Calculated properties

ωB97M-V without VV10//ωB97X-D3(BJ) gives gaseous BCl(AsH3) (name: (arsine)chloroboron) a dipole moment of 1.20 D. ωB97X-D3(BJ) gives gaseous Hf(SH) (name: (sulfanyl)hafnium) (remark: the neutral has a lower form) a harmonic vibrational wavenumber (mode 1 of 3, in increasing order) of 339 cm⁻¹, a harmonic vibrational wavenumber (mode 2 of 3, in increasing order) of 436 cm⁻¹ and a harmonic vibrational wavenumber (mode 3 of 3, in increasing order) of 2649 cm⁻¹. r²SCAN+rVV10 predicts that P21/c HfO2 with 6.25% of the cations replaced by Sc and 6.25% by Nb (zero external stress, random alloy modelled by one Hf28Sc2Nb2O64 SQS) has a tr(ε^S)/3 (static, relative) of 18.2, a smallest principal component of the clamped static dielectric tensor of 14.7, an intermediate principal static dielectric constant (strain-clamped) of 19.2 and a maximum principal value of the clamped static dielectric tensor (constant strain) of 20.8. PBEsol + Landauer transport gives interstitial S at the asymmetric 70° grain boundary (10 -6 -4 1)/(8 -6 -2 -9) in hcp Ru (site ranked 3 of 76 from the most stable by a learned potential, 0.99 solute atoms per nm²) (remark: the same calculation in r2SCAN missed its lab check on pure metals' clean boundaries) a ΔRA relative to the clean boundary of 0.019 fΩ m², a Sharvin-corrected specific resistance of 0.782 fΩ m², a mean electron reflection probability for incidence from the (10 -6 -4 1) grain of 52.2 %, a mean electron reflection probability for incidence from the (8 -6 -2 -9) grain of 58.0 % and a Landauer–Büttiker conductance per unit area of 0.7051 ×10¹⁵ S/m².